Computed values

SrReN3 (C2/c) by r2SCAN => ⟨V_Bader⟩(Sr) 17.5 Å³, ⟨V_Bader⟩(Re) 13.4 Å³, ⟨V_Bader⟩(N) 17.9 Å³
BaCe2NiS5 (I4/mcm) by r2SCAN => ⟨V_Bader⟩(Ba) 26.1 Å³, ⟨V_Bader⟩(Ce) 19.2 Å³, ⟨V_Bader⟩(Ni) 12.6 Å³, ⟨V_Bader⟩(S) 26.3 Å³